Simulation summary

[SevenNet-l3i5 (machine-learned potential)] TaNaN2 [R-3m]: average volume per atom = 12 Å^3/atom
[PBE] NiAs-type scandium monotelluride: average volume per atom = 26 Å^3/atom